| Formula | Space group | Case | Functional | Remark | Result |
|---|---|---|---|---|---|
| Co4PdCu | P-6, no. 174 | +0.8% uniaxial strain along [11-20] | HSE | doubtful: the cells may be in different spin or electronic states, so their differences needn't come from the stated change | DOS within ~0.2 eV of EF 0.378 states/eV per atom; near-EF spin polarization -29.54 %; highest spin moment of any atom 2.209 μB |
| YHfFe2CGe2 | Cm, no. 8 | at 7.5 GPa | SG4 | - | DOS within ~0.2 eV of EF 0.497 states/eV per atom |
| Ga2AlN2Sb | Imm2, no. 44 | - | rMS-RPBEl | - | DOS within ~0.2 eV of EF 0.197 states/eV per atom |
| TaCo2B4 | Immm, no. 71 | - | GGA-PBEsol | - | DOS within ~0.2 eV of EF 0.276 states/eV per atom |